First-principles data

Calculations on H6 Mn1 Na3 (space group R-3) (biaxial ε∥ = -1.2%, (11-20) plane) with r2SCAN yield a largest on-site spin moment of 1.671 Bohr magnetons, an energy relative to the unstrained structure of 0.393 meV atom⁻¹ and a direction-averaged in-plane stress σip (positive for tension) of -0.850 GPa. Calculations on Ba1 Cs1 F3 (space group R3c) (keeping the FrBaF₃ lattice) with PBE0+SOC (remark: without LO-TO splitting) yield a highest-frequency Γ mode without LO–TO splitting of 360 1/cm.